a 3-atom Ta cluster on Si(111), with one CH3 on each top Si atom, lowest form found, unreacted with the surface
functional: r2SCAN+rVV10
remark: this method missed its lab check; may include a change of the surface itself; rests on an intact structure that is metastable against reacting with the surface
cluster binding energy per atom vs. separated adatoms on the surface (positive = bound): 3.43 eV
dissociation energy for loss of one atom as an isolated adatom: 5.84 eV
formation energy per atom relative to the bulk metal: 4.62 eV
average energy per atom needed to remove all atoms of the cluster from the surface to vacuum as free atoms: 3.69 eV

W ad-cluster of 5 atoms on Al(111), lowest form found, unreacted with the surface
functional: r2SCAN+rVV10
remark: this method missed its lab check; rests on an intact structure that is metastable against reacting with the surface
cluster binding energy per atom vs. separated adatoms on the surface (positive = bound): 2.12 eV
dissociation energy for loss of one atom as an isolated adatom: 2.68 eV
formation energy per atom relative to the bulk metal: 2.58 eV
average energy per atom needed to remove all atoms of the cluster from the surface to vacuum as free atoms: 5.77 eV

6-atom Rh nanocluster on the clean (10$\bar{1}$0) face of wurtzite-type ZnO, lowest form found, unreacted with the surface
functional: HSE06+D3(BJ)//r2SCAN+rVV10
remark: the same calculation in r2SCAN+rVV10 missed its lab check; rests on an intact structure that is metastable against reacting with the surface; the program warned about an electronic state
cluster binding energy per atom vs. separated adatoms on the surface (positive = bound): 1.19 eV
average energy per atom needed to remove all atoms of the cluster from the surface to vacuum as free atoms: 3.18 eV
fragmentation energy, N → 4 + 2 atoms, both fragments adsorbed: 1.57 eV

a 4-atom Mo cluster on bare rutile TiO2(110), lowest form found, unreacted with the surface
functional: DFT (PBEsol)
remark: the same calculation in r2SCAN+rVV10 missed its lab check; depends on the slab's thickness
cluster binding energy per atom vs. separated adatoms on the surface (positive = bound): 1.77 eV
dissociation energy for loss of one atom as an isolated adatom: 2.96 eV
formation energy per atom relative to the bulk metal: 2.19 eV
average energy per atom needed to remove all atoms of the cluster from the surface to vacuum as free atoms: 4.93 eV
fragmentation energy, N → 2 + 2 atoms, both fragments adsorbed: 2.98 eV

a 3-atom Ru cluster on W(110), with half a layer of O in threefold hollows (2×1), lowest form found, including any reaction with the surface
functional: r2SCAN+rVV10
remark: this method missed its lab check; it reacts with the surface, and a lower structure may well be missing
cluster binding energy per atom vs. separated adatoms on the surface (positive = bound): 0.73 eV
formation energy per atom relative to the bulk metal: 0.97 eV
average energy per atom needed to remove all atoms of the cluster from the surface to vacuum as free atoms: 5.70 eV

a 6-atom Cu cluster on bare MgO(100), lowest form found, unreacted with the surface
functional: r2SCAN+rVV10
remark: this method missed its lab check
cluster binding energy per atom vs. separated adatoms on the surface (positive = bound): 1.31 eV
dissociation energy for loss of one atom as an isolated adatom: 2.10 eV
formation energy per atom relative to the bulk metal: 1.46 eV
average energy per atom needed to remove all atoms of the cluster from the surface to vacuum as free atoms: 2.68 eV
fragmentation energy, N → 4 + 2 atoms, both fragments adsorbed: 2.42 eV
fragmentation energy, N → 3 + 3 atoms, both fragments adsorbed: 2.91 eV

Al_5 supported on bare W$_{2}$N(001) with the tetragonal β-Mo$_{2}$N structure, lowest form found, unreacted with the surface
functional: RPBE
remark: the same calculation in r2SCAN+rVV10 missed its lab check; the surface is metastable, as it has a lower form
cluster binding energy per atom vs. separated adatoms on the surface (positive = bound): 0.05 eV
dissociation energy for loss of one atom as an isolated adatom: 0.08 eV
formation energy per atom relative to the bulk metal: -0.53 eV
average energy per atom needed to remove all atoms of the cluster from the surface to vacuum as free atoms: 3.68 eV
fragmentation energy, N → 3 + 2 atoms, both fragments adsorbed: 0.33 eV

2-atom tungsten nucleus on the clean InP(110) surface, lowest form found, including any reaction with the surface
functional: HSE06+D3(BJ)//r2SCAN+rVV10
remark: the same calculation in r2SCAN+rVV10 missed its lab check; an atom lies within the surface; it reacts with the surface, and a lower structure may well be missing
cluster binding energy per atom vs. separated adatoms on the surface (positive = bound): 0.43 eV
average energy per atom needed to remove all atoms of the cluster from the surface to vacuum as free atoms: 5.44 eV

Mo3/Si$_{0.5}$Ge$_{0.5}$(100)-(2×1):H (one H per surface dimer atom), lowest form found, including any reaction with the surface
functional: DFT (PBEsol)
remark: the same calculation in r2SCAN+rVV10 missed its lab check; an atom lies within the surface; includes the cost of raising sunken adatoms to the surface; it reacts with the surface, and a lower structure may well be missing
cluster binding energy per atom vs. separated adatoms on the surface (positive = bound): 1.49 eV

palladium cluster (n = 3) on a bare theta-phase TaN(0001) substrate with an tantalum-terminated surface, lowest form found, unreacted with the surface
functional: RPBE
remark: the same calculation in r2SCAN+rVV10 missed its lab check
cluster binding energy per atom vs. separated adatoms on the surface (positive = bound): -0.03 eV
dissociation energy for loss of one atom as an isolated adatom: -0.01 eV
average energy per atom needed to remove all atoms of the cluster from the surface to vacuum as free atoms: 4.31 eV

supported Nb_5 cluster on a single layer of MoS$_{2}$, lowest form found, unreacted with the surface
functional: r2SCAN+rVV10
remark: this method missed its lab check; rests on an intact structure that is metastable against reacting with the surface
cluster binding energy per atom vs. separated adatoms on the surface (positive = bound): 1.82 eV
dissociation energy for loss of one atom as an isolated adatom: 2.34 eV
formation energy per atom relative to the bulk metal: 2.30 eV
average energy per atom needed to remove all atoms of the cluster from the surface to vacuum as free atoms: 4.46 eV
fragmentation energy, N → 3 + 2 atoms, both fragments adsorbed: 2.79 eV

a 4-atom Zn cluster on bare AlN(10-10), lowest form found, unreacted with the surface
functional: HSE06+D3(BJ)//r2SCAN+rVV10
remark: the same calculation in r2SCAN+rVV10 missed its lab check
cluster binding energy per atom vs. separated adatoms on the surface (positive = bound): 0.03 eV
average energy per atom needed to remove all atoms of the cluster from the surface to vacuum as free atoms: 1.07 eV
fragmentation energy, N → 2 + 2 atoms, both fragments adsorbed: 0.25 eV

a 2-atom Al cluster on α-cristobalite SiO2(101) with 4.9 F per nm², lowest form found, unreacted with the surface
functional: r2SCAN+rVV10
remark: this method missed its lab check; rests on an intact structure that is metastable against reacting with the surface
cluster binding energy per atom vs. separated adatoms on the surface (positive = bound): 0.73 eV
dissociation energy for loss of one atom as an isolated adatom: 1.45 eV
formation energy per atom relative to the bulk metal: 2.77 eV
average energy per atom needed to remove all atoms of the cluster from the surface to vacuum as free atoms: 0.97 eV

a 6-atom Cu cluster on Ag(111), lowest form found, unreacted with the surface
functional: r2SCAN+rVV10
remark: this method missed its lab check
cluster binding energy per atom vs. separated adatoms on the surface (positive = bound): 0.51 eV
dissociation energy for loss of one atom as an isolated adatom: 0.71 eV
formation energy per atom relative to the bulk metal: 0.88 eV
average energy per atom needed to remove all atoms of the cluster from the surface to vacuum as free atoms: 3.26 eV
fragmentation energy, N → 4 + 2 atoms, both fragments adsorbed: 1.16 eV
fragmentation energy, N → 3 + 3 atoms, both fragments adsorbed: 1.28 eV

Ru ad-cluster of 6 atoms on Cu(111), lowest form found, unreacted with the surface
functional: RPBE
remark: the same calculation in r2SCAN+rVV10 missed its lab check
cluster binding energy per atom vs. separated adatoms on the surface (positive = bound): 1.60 eV
formation energy per atom relative to the bulk metal: 1.64 eV
average energy per atom needed to remove all atoms of the cluster from the surface to vacuum as free atoms: 4.33 eV
fragmentation energy, N → 4 + 2 atoms, both fragments adsorbed: 2.01 eV
fragmentation energy, N → 3 + 3 atoms, both fragments adsorbed: 2.57 eV

Rh ad-cluster of 6 atoms on Ta(110), lowest form found, unreacted with the surface
functional: DFT (PBEsol)
remark: the same calculation in r2SCAN+rVV10 missed its lab check
cluster binding energy per atom vs. separated adatoms on the surface (positive = bound): 0.00 eV
dissociation energy for loss of one atom as an isolated adatom: 0.02 eV
formation energy per atom relative to the bulk metal: -0.74 eV
average energy per atom needed to remove all atoms of the cluster from the surface to vacuum as free atoms: 7.41 eV
fragmentation energy, N → 4 + 2 atoms, both fragments adsorbed: 0.13 eV
fragmentation energy, N → 3 + 3 atoms, both fragments adsorbed: 0.12 eV

cluster of 3 Ir atoms on the clean β-Si$_{3}$N$_{4}$(0001) surface, lowest form found, unreacted with the surface
functional: r2SCAN+rVV10
remark: this method missed its lab check; the surface is metastable, as it has a lower form
cluster binding energy per atom vs. separated adatoms on the surface (positive = bound): 0.47 eV
dissociation energy for loss of one atom as an isolated adatom: 0.67 eV
formation energy per atom relative to the bulk metal: 1.10 eV
average energy per atom needed to remove all atoms of the cluster from the surface to vacuum as free atoms: 6.48 eV

Ta ad-cluster of 5 atoms on Ti(0001), lowest form found, unreacted with the surface
functional: RPBE
remark: the same calculation in r2SCAN+rVV10 missed its lab check; the slab's magnetism may be an artefact
cluster binding energy per atom vs. separated adatoms on the surface (positive = bound): 1.07 eV
dissociation energy for loss of one atom as an isolated adatom: 1.28 eV
formation energy per atom relative to the bulk metal: 0.88 eV
average energy per atom needed to remove all atoms of the cluster from the surface to vacuum as free atoms: 6.59 eV
fragmentation energy, N → 3 + 2 atoms, both fragments adsorbed: 1.46 eV

6-atom Ni cluster on TiN(111) terminated by a complete O layer at the positions of the next N layer, lowest form found, unreacted with the surface
functional: RPBE
remark: the same calculation in r2SCAN+rVV10 missed its lab check; an idealized termination
cluster binding energy per atom vs. separated adatoms on the surface (positive = bound): 0.67 eV
dissociation energy for loss of one atom as an isolated adatom: 0.64 eV
formation energy per atom relative to the bulk metal: 1.55 eV
average energy per atom needed to remove all atoms of the cluster from the surface to vacuum as free atoms: 2.58 eV
fragmentation energy, N → 3 + 3 atoms, both fragments adsorbed: 1.46 eV

a 4-atom Ti cluster on Ru(0001), lowest form found, unreacted with the surface
functional: r2SCAN+rVV10
remark: this method missed its lab check
cluster binding energy per atom vs. separated adatoms on the surface (positive = bound): -0.12 eV
dissociation energy for loss of one atom as an isolated adatom: -0.33 eV
formation energy per atom relative to the bulk metal: -0.88 eV
average energy per atom needed to remove all atoms of the cluster from the surface to vacuum as free atoms: 5.76 eV
fragmentation energy, N → 2 + 2 atoms, both fragments adsorbed: -0.21 eV

Ag_4 on unpassivated Ge(100) p(2×2) (buckled-dimer reconstruction), lowest form found, unreacted with the surface
functional: DFT (PBEsol)
remark: the same calculation in r2SCAN+rVV10 missed its lab check; may include a change of the surface itself
cluster binding energy per atom vs. separated adatoms on the surface (positive = bound): 0.50 eV

4-atom Al cluster on the bare α-Al$_{2}$O$_{3}$(0001) surface, lowest form found, unreacted with the surface
functional: DFT (PBEsol)
remark: the same calculation in r2SCAN+rVV10 missed its lab check
cluster binding energy per atom vs. separated adatoms on the surface (positive = bound): 0.45 eV
dissociation energy for loss of one atom as an isolated adatom: 0.91 eV
formation energy per atom relative to the bulk metal: 0.62 eV
average energy per atom needed to remove all atoms of the cluster from the surface to vacuum as free atoms: 3.19 eV
fragmentation energy, N → 2 + 2 atoms, both fragments adsorbed: 1.58 eV

Cu_5/WC(0001)-W (clean surface, W-terminated), lowest form found, unreacted with the surface
functional: DFT (PBEsol)
remark: the same calculation in r2SCAN+rVV10 missed its lab check
cluster binding energy per atom vs. separated adatoms on the surface (positive = bound): 0.26 eV
dissociation energy for loss of one atom as an isolated adatom: 0.42 eV
formation energy per atom relative to the bulk metal: 0.07 eV
average energy per atom needed to remove all atoms of the cluster from the surface to vacuum as free atoms: 4.01 eV
fragmentation energy, N → 3 + 2 atoms, both fragments adsorbed: 0.68 eV

2-atom copper nucleus on the clean TiC(100) surface, lowest form found, unreacted with the surface
functional: RPBE
remark: the same calculation in r2SCAN+rVV10 missed its lab check
cluster binding energy per atom vs. separated adatoms on the surface (positive = bound): 0.30 eV
dissociation energy for loss of one atom as an isolated adatom: 0.60 eV
formation energy per atom relative to the bulk metal: 0.94 eV
average energy per atom needed to remove all atoms of the cluster from the surface to vacuum as free atoms: 2.10 eV